Computed values

Formula; Symmetry; Functional; Density of electronic states g(E) within roughly 0.2 eV on either side of the Fermi level [states/eV per atom]; avg. Fermi velocity vF [10⁵ m/s]
AgCuCoSn; Pmmm; DFT-PBEsol; 0.653; 3.691